## hydroxylated α-cristobalite SiO₂(101) (single silanols, 4.9 OH/nm²), band of the Mo-O stretch of O bonded to Mo (mixed with the Si-O stretch of O bonded to Mo and Si; the higher in wavenumber of 2 such; one mode per cell) at the reacting site after the step O-MoOCl3* + H → O-MoOCl2* + HCl (earlier: MoOCl4 binds at O-H and loses Cl as HCl), 1.6 nm² per periodic cell
rev-vdW-DF2 results
remark: not checked against measurements; the product may have lower forms
infrared intensity per cell for polarization perpendicular to the surface: 110 km/mol